## MoO2F2·H2O [#11]
r2SCAN results
formation energy: -1.92 eV/atom

## LiSiF5 [#15]
r2SCAN+rVV10 results
net magnetic moment μ: 0.00 μ_B/atom

## Na4ZnPCl3 [#129]
HSE06 results
calculated smallest direct gap: 2.03 eV

## Zn2Ge2SbP3 [#5]
r2SCAN results
average electron effective mass: 0.20 m_0

## LiNi2FeO4 [I4/mmm]
r2SCAN+U results
density: 5.65 g/cm³
ΔE vs. competing phases: 7 meV/atom

## LaNiCdH2 [#194]
r2SCAN results
maximum zone-center phonon frequency without the nonanalytic correction: 1627 cm⁻¹
frequency of the lowest-lying optical mode: 67 cm⁻¹
in-phase vibration frequency of H and its periodic replicas: 1016 cm⁻¹

## Pt3Tl2Pb [P6/mmm]
r2SCAN+rVV10 results
ωp (maximum over directions): 7.69 eV
plasma frequency spread Δωp (max − min): 3.73 eV

## anatase TiO2 [I41/amd]
Boltzmann equation in r2SCAN results
avg. lattice thermal conductivity (LTC) at 300 K with the r2SCAN meta-GGA: 9.9 W/m-K
measured: TiO2 (anatase, I41/amd): thermal conductivity 5.7 W/(m K) (300 nm polycrystalline sputtered film, through-thickness, electrical conductivity below 3 S/m, pulsed light heating thermoreflectance)

## Sr2OBr2 [#72]
r2SCAN results
high-frequency dielectric constant ε∞ (r2SCAN): 3.24

## Ca3SnTe4 [#139]
r2SCAN+rVV10 with independent particles and HSE06's gap results
ε∞ (IPA): 10.84
spread in the absorption edge across light polarizations: 1.27 eV
photovoltaic efficiency limit for an absorber thickness of 500 nm: 33.3 %
absorption coefficient at 589 nm: 47.92 per μm

## CaMgBiAs [I4/mmm]
r2SCAN+rVV10 results
volume: 26.1 Å³/atom

## Ac3Pt5 [#189]
linear response in PBEsol results
electron-phonon coupling constant: 0.26